Computed values

Q: What does r²SCAN give for MnFeAl (P63/mmc)?
A: The shear modulus is 90 GPa and the Young's modulus is 221 GPa.